CuK₂P [Cmcm] by DD-r2SCANH with spin-orbit coupling -> excess of the least direct gap over the band gap by DD-r2SCANH 0.10 eV
Mg₄Se₅Zn [R3m] by DD-r2SCANH with spin-orbit coupling -> excess of the least direct gap over the band gap by DD-r2SCANH 0.00 eV
Cd3In2S6 [R3] by DD-r2SCANH with spin-orbit coupling -> excess of the least direct gap over the band gap by DD-r2SCANH 0.01 eV
F₆W [Pnma] by DD-r2SCANH with spin-orbit coupling -> excess of the least direct gap over the band gap by DD-r2SCANH 0.00 eV
BaNb2O6 [Pbam] by DD-r2SCANH with spin-orbit coupling -> excess of the least direct gap over the band gap by DD-r2SCANH 0.54 eV
Mg2ZnTe3 [Cc] by DD-r2SCANH with spin-orbit coupling -> excess of the least direct gap over the band gap by DD-r2SCANH 0.00 eV
S₅SeZr₂ [Pm] by DD-r2SCANH with spin-orbit coupling -> excess of the least direct gap over the band gap by DD-r2SCANH 0.12 eV
MoN₃Y [Pna2₁] by DD-r2SCANH with spin-orbit coupling -> excess of the least direct gap over the band gap by DD-r2SCANH 0.09 eV